At the r2SCAN+U level, trigonal Cr1 F6 Hg1 Mo1 (P$\bar{3}$1c) shows a principal EFG component V$_{zz}$ at the Hg site of -1.41 ×10²¹ V/m², a Hg-site field-gradient asymmetry parameter of 0.00, a size of the Hg NMR quadrupolar coupling C$_{Q}$ of 13.2 MHz and a frequency of the uppermost Hg NQR line of 6.60 MHz.
According to GW (G0W0 from r2SCAN), tetragonal Cu1 N2 P1 (I$\bar{4}$2d) has a calculated VBM–CBM gap of 3.26 eV.
According to r2SCAN with HSE06 band edges, Mo on the Nb site (Mo$_{Nb}$) in orthorhombic Ba1 Nb2 O6 (Pbam) (at the defect's most favorable μ limit) has a formation energy at the VBM for charge state +1 of -2.38 eV, a formation energy at the VBM for charge state 0 of 0.77 eV, a formation energy at the VBM for charge state -1 of 4.01 eV and a formation energy at the VBM for charge state -3 of 12.41 eV.
At the DFT-r2SCAN level, the 193Ir Mössbauer spectrum of Y2Ru4IrB4 (Fmmm) shows an Ir quadrupole splitting of -3.86 mm/s, a principal EFG component V$_{zz}$ at the Ir site of -22.9 ×10²¹ V/m² and an Ir-site field-gradient asymmetry parameter of 0.76.
At the HSE06 + SOC level, monoclinic Ag1 Cu1 Te3 Ti1 (C2/m) shows an undoped Seebeck coefficient along the best-conducting direction at 600 K of 3 μV K⁻¹ and an undoped Seebeck coefficient along the best-conducting direction at 900 K of 7 μV K⁻¹.
According to DFT-r2SCAN, MgIr2Ga2 (P4/mbm) has a size of the Ir NMR quadrupolar coupling C$_{Q}$ of 304 MHz and a frequency of the uppermost Ir NQR line of 170 MHz.
At the HSE06 + SOC level, holes in Y4Hf3O12 (P-1) (remark: The holes are so heavy that they may hop rather than move in bands, which the calculation assumes) shows a maximum power factor per unit relaxation time (PF/τ) at 300 K of 7.7 ×10¹⁰ W/(m K² s) and a maximum power factor per unit relaxation time (PF/τ) at 600 K of 9.1 ×10¹⁰ W/(m K² s).
According to DFT-r2SCAN, tetragonal Au2 Ba5 Mg1 (I4/mcm) has a frequency of the uppermost Au NQR line of 44.0 MHz.
According to DFT-r2SCAN, tetragonal Au1 H1 La1 (P4/nmm) has a principal EFG component V$_{zz}$ at the Au site of -4.79 ×10²¹ V/m² and an Au-site field-gradient asymmetry parameter of 0.00.
According to r2SCAN + SOC, tetragonal Mn3 Pt12 Ta1 (P4/mmm) has a magnetocrystalline anisotropy K of -0.64 MJ/m³ and a magnetocrystalline anisotropy energy of -0.32 meV per magnetic atom.
According to DFT-r2SCAN, monoclinic Al5 Fe6 Ge1 (P2/m) has an elastic tensor component C$_{44}$ of 87.1 GPa, an elastic tensor component C$_{55}$ of 72.4 GPa, an elastic tensor component C$_{66}$ of 88.1 GPa, an elastic tensor component C$_{15}$ of -32.3 GPa, an elastic tensor component C$_{25}$ of 23.1 GPa and an elastic tensor component C$_{35}$ of -22.4 GPa.
According to r2SCAN+rVV10 shifted to the HSE06 gap, tetragonal Br1 Cl6 Cu1 Fr2 (I4/mmm) has a direct optical absorption coefficient α at λ = 589 nm of 34 per μm.
At the DFT-r2SCAN level, monoclinic Cr1 Ir1 Se4 (P2$_{1}$/c) shows a principal EFG component V$_{zz}$ at the Ir site of -5.15 ×10²¹ V/m² and an Ir-site field-gradient asymmetry parameter of 0.53.
At the DFT-r2SCAN level, triclinic ordered CuIn$_{0.5}$Al$_{0.5}$SeS (P1) shows a one-dimensional r.m.s. amplitude of vibration of copper atoms at 298 K of 0.130 Å, a one-dimensional r.m.s. amplitude of vibration of indium atoms at 298 K of 0.104 Å, a one-dimensional r.m.s. amplitude of vibration of aluminum atoms at 298 K of 0.096 Å, a one-dimensional r.m.s. amplitude of vibration of selenium atoms at 298 K of 0.097 Å and a one-dimensional r.m.s. amplitude of vibration of sulfur atoms at 298 K of 0.097 Å.
At the DFT-r2SCAN level, the 197Au Mössbauer resonance in tetragonal Au1 O4 P1 (I$\bar{4}$) shows an Au quadrupole splitting of -0.44 mm/s, a principal EFG component V$_{zz}$ at the Au site of -4.13 ×10²¹ V/m² and an Au-site field-gradient asymmetry parameter of 0.00.
According to r2SCAN + SOC, monoclinic Fe4 Ni5 Pt2 (C2/m) has a magnetocrystalline anisotropy K of 0.13 MJ/m³ and a magnetocrystalline anisotropy energy of 0.012 meV per magnetic atom.
According to DFT-HSE06, cubic Ag7 Ba1 F12 (Im$\bar{3}$) has a magnitude of the largest Ag magnetic moment within atomic spheres of 0.52 μB and a magnitude of the largest F magnetic moment within atomic spheres of 0.12 μB.
According to DFT-r2SCAN, a neutral Ge vacancy in MnGaGe (P4/nmm) (Ge-rich) has a formation energy of the unrelaxed defect of 1.82 eV.
According to r2SCAN + SOC, rhombohedral Fe1 Pd1 Rh2 (R$\bar{3}$m) has a magnetocrystalline anisotropy K of 0.89 MJ/m³.
At the r2SCAN with HSE06 band edges level, interstitial In in In6TeO12 (R-3) (in the growth that favours it most) (remark: further charges may be stable) shows a formation energy at the VBM for charge state +2 of -0.61 eV.
At the HSE06 + SOC level, orthorhombic ordered Hg$_{0.25}$Zn$_{0.75}$O (Pmn2$_{1}$) shows a S (undoped, 600 K) of -831 μV K⁻¹ and a S (undoped, 900 K) of -557 μV K⁻¹.
At the DFT-HSE06 level, tetragonal Co2 La2 O3 Se2 (I4/mmm) shows a calculated direct band gap of 3.36 eV.
According to DFT-r2SCAN, tetragonal Ag1 Ba1 Ca1 (I4mm) has a plasma energy ħω_p of 3.44 eV, a root-mean-square Fermi velocity of 4.89 ×10⁵ m/s, a ρ$_{0λ}$ product of 21.9 ×10⁻¹⁶ Ω m², an ω$_{p}$,min of 2.85 eV, a maximum plasma frequency of 3.70 eV and a resistivity × MFP along the best axis of 18.9 ×10⁻¹⁶ Ω m².
According to DFT-r2SCAN, the 197Au Mössbauer spectrum of Y2Au3Ga6 (P-62m) has an Au quadrupole splitting of 0.80 mm/s, a principal EFG component V$_{zz}$ at the Au site of 7.03 ×10²¹ V/m² and an Au-site field-gradient asymmetry parameter of 0.65.